Simulation summary

the gas-phase dissociation AlMe3(NMe3) → AlMe3 + NMe3 | PBE0-D3(BJ)//ωB97X-D3(BJ) (remark: not checked against measurements) | bond dissociation energy at 0 K 1.14 eV
the gas-phase dissociation Sb(vinyl)2 → Sb(vinyl) + C2H3 | B2GP-PLYP-D3(BJ)//ωB97X-D3(BJ) (remark: not checked against measurements) | bond dissociation energy at 0 K 2.70 eV
the gas-phase dissociation GeFCl3 → GeCl3 + F | B2GP-PLYP-D3(BJ)//ωB97X-D3(BJ) (remark: not checked against measurements) | bond dissociation energy at 0 K 5.08 eV
gas-phase dissociation GeCl2(NEt2) → GeCl2 + NEt2 | r2SCAN-D4//ωB97X-D3(BJ) (remark: not checked against measurements) | bond dissociation energy at 0 K 1.22 eV
unimolecular gas-phase decomposition of BCl2(OSiH3) to BCl2 + SiH3O | r2SCAN-D4//ωB97X-D3(BJ) (remark: not checked against measurements) | bond dissociation energy at 0 K 6.05 eV
reaction InCl2I(g) → InClI(g) + Cl(g) | B2GP-PLYP-D3(BJ)//ωB97X-D3(BJ) (remark: not checked against measurements) | bond dissociation energy at 0 K 3.55 eV
gas-phase dissociation FeCpMe(CO) → FeMe(CO) + Cp | r2SCAN-D4//ωB97X-D3(BJ) (remark: not checked against measurements) | bond dissociation energy at 0 K 3.18 eV
unimolecular gas-phase decomposition of Fe(CO)2(NO)2 to Fe(CO)2(NO) + NO | r2SCAN-D4//ωB97X-D3(BJ) (remark: not checked against measurements) | bond dissociation energy at 0 K 2.56 eV
gas-phase dissociation TiEtCl3 → TiEtCl2 + Cl | B2GP-PLYP-D3(BJ)//ωB97X-D3(BJ) (remark: not checked against measurements) | bond dissociation energy at 0 K 4.39 eV
reaction ScCl3(NH3)(g) → ScCl2(NH3)(g) + Cl(g) | CCSD(T)//ωB97X-D3(BJ) (remark: not checked against measurements) | bond dissociation energy at 0 K 5.48 eV
gas-phase dissociation Te(OMe)2 → Te(OMe) + OCH3 | r2SCAN-D4//ωB97X-D3(BJ) (remark: not checked against measurements) | bond dissociation energy at 0 K 2.16 eV
the gas-phase dissociation MoO(NH2)2 → Mo(NH2)2 + O | CCSD(T)//ωB97X-D3(BJ) (remark: not checked against measurements; some of this molecule's thresholds have a large triples correction; a ground state's spin is unsure) | bond dissociation energy at 0 K 6.73 eV
the gas-phase dissociation GaClI → GaCl + I | r2SCAN-D4//ωB97X-D3(BJ) (remark: not checked against measurements) | bond dissociation energy at 0 K 1.12 eV
the gas-phase dissociation ZnMe(NEtMe) → ZnMe + NEtMe | PBE0-D3(BJ)//ωB97X-D3(BJ) (remark: not checked against measurements) | bond dissociation energy at 0 K 2.85 eV
the gas-phase dissociation WO(NMe2) → WO + NMe2 | B2GP-PLYP-D3(BJ)//ωB97X-D3(BJ) (remark: not checked against measurements; a ground state's spin is unsure) | bond dissociation energy at 0 K 3.60 eV
gas-phase dissociation Mg(OH)(OMe) → Mg(OMe) + OH | r2SCAN-D4//ωB97X-D3(BJ) (remark: not checked against measurements) | bond dissociation energy at 0 K 4.44 eV
the gas-phase dissociation ZrEtCl → ZrEt + Cl | CCSD(T)//ωB97X-D3(BJ) (remark: not checked against measurements; a ground state's spin is unsure) | bond dissociation energy at 0 K 5.17 eV
the gas-phase dissociation W(CO)4(CNMe) → W(CO)4 + CNMe, CNMe: methyl isocyanide | PBE0-D3(BJ)//ωB97X-D3(BJ) (remark: not checked against measurements) | bond dissociation energy at 0 K 2.25 eV
gas-phase dissociation GeHMeCl2 → GeMeCl2 + H | CCSD(T)//ωB97X-D3(BJ) (remark: not checked against measurements) | bond dissociation energy at 0 K 3.48 eV
gas-phase dissociation TiCl(OMe) → Ti(OMe) + Cl | B2GP-PLYP-D3(BJ)//ωB97X-D3(BJ) (remark: not checked against measurements; a ground state's spin is unsure) | bond dissociation energy at 0 K 5.38 eV
the gas-phase dissociation TaEtCl → TaCl + C2H5 | B2GP-PLYP-D3(BJ)//ωB97X-D3(BJ) (remark: not checked against measurements; a ground state's spin is unsure; spin-contaminated) | bond dissociation energy at 0 K 3.27 eV
reaction PO2I(g) → POI(g) + O(g) | PBE0-D3(BJ)//ωB97X-D3(BJ) (remark: not checked against measurements) | bond dissociation energy at 0 K 4.96 eV
Ir(OAc) → Ir + OAc (gas phase) | ωB97M-V//ωB97X-D3(BJ) (remark: not checked against measurements; a ground state's spin is unsure) | bond dissociation energy at 0 K 3.27 eV
gas-phase dissociation GaMe3(SMe2) → GaMe3 + Me2S | r2SCAN-D4//ωB97X-D3(BJ) (remark: not checked against measurements) | bond dissociation energy at 0 K 0.60 eV
the gas-phase dissociation GeH2(OH) → GeH2 + OH | B2GP-PLYP-D3(BJ)//ωB97X-D3(BJ) (remark: not checked against measurements) | bond dissociation energy at 0 K 3.19 eV
gas-phase dissociation GeCl2(OMe) → GeCl2 + OCH3 | CCSD(T)//ωB97X-D3(BJ) (remark: not checked against measurements) | bond dissociation energy at 0 K 1.75 eV
the gas-phase dissociation BH(OH2) → B(OH2) + H | CCSD(T)//ωB97X-D3(BJ) (remark: not checked against measurements; a structure keeps a stray imaginary mode; the neutral has a lower form) | bond dissociation energy at 0 K 3.58 eV
the gas-phase dissociation V(NEtMe)3 → V(NEtMe)2 + NEtMe | ωB97M-V//ωB97X-D3(BJ) (remark: not checked against measurements) | bond dissociation energy at 0 K 2.99 eV
gas-phase dissociation Sn(OMe)2 → Sn(OMe) + OCH3 | CCSD(T)//ωB97X-D3(BJ) (remark: not checked against measurements) | bond dissociation energy at 0 K 3.61 eV
gas-phase dissociation SeH(SiMe3) → SeH + SiMe3 | r2SCAN-D4//ωB97X-D3(BJ) (remark: not checked against measurements) | bond dissociation energy at 0 K 3.41 eV
reaction ZrCl3(OSiH3)(g) → ZrCl2(OSiH3)(g) + Cl(g) | PBE0-D3(BJ)//ωB97X-D3(BJ) (remark: not checked against measurements) | bond dissociation energy at 0 K 4.95 eV
reaction CHBrI2(g) → CHBrI(g) + I(g) | PBE0-D3(BJ)//ωB97X-D3(BJ) (remark: not checked against measurements) | bond dissociation energy at 0 K 1.86 eV